Computed values

HSE06 predicts that wurtzite-type ZnS with magnesium substituted on 41.7% of the cation sites (0 GPa, Zn$_{28}$Mg$_{20}$S$_{48}$ quasirandom supercell, single configuration) (remark: not checked against measurements) has a piezoelectrically stiffened longitudinal sound velocity along the c axis of 6.10 km s⁻¹.

HSE06 predicts that wurtzite-structure GaN containing 12.5 at.% magnesium and 12.5 at.% tin relative to total cations (0 GPa, Ga$_{36}$Mg$_{6}$Sn$_{6}$N$_{48}$ quasirandom supercell, single configuration) (remark: not checked against measurements) has a piezoelectrically stiffened longitudinal sound velocity along the c axis of 7.63 km s⁻¹.

r2SCAN+rVV10 gives Si-doped wurtzite Zn$_{0.67}$Mg$_{0.33}$O with Si on 2.08% of cation sites and charge-compensating vacancies on 2.08% of cation sites (0 GPa, Zn$_{30}$Mg$_{16}$SiO$_{48}$ quasirandom supercell, single configuration) (remark: not checked against measurements) a piezoelectrically stiffened longitudinal sound velocity along the c axis of 6.70 km s⁻¹.

LDA gives wurtzite-structure GaN containing 8.33 at.% zinc and 8.33 at.% zirconium relative to total cations ((0001) film, equibiaxial strain +2%, one SQS realization, cell contents Ga$_{40}$Zn$_{4}$Zr$_{4}$N$_{48}$) (remark: not checked against measurements) a piezoelectrically stiffened longitudinal sound velocity along the c axis of 7.29 km s⁻¹.